LAK on r2SCAN geometries gives an O atom (bonded to 1 In and 2 Ga; 2.57 Å from the defect) at an O vacancy holding two H (charge 0; as two H on metals; the missing O was bonded to 2 Ga and 1 Zn; nearest metals Ga at 1.7 Å, Ga at 1.9 Å, Zn at 3.4 Å, In at 3.9 Å and Ga at 4.1 Å) in low-density non-crystalline InGaZnO$_4$ (mass density 5.24 g/cm³) (remark: such values missed their lab check; a learned potential made the glass) a quadrupole coupling C_Q of ¹⁷O of 5.74 MHz.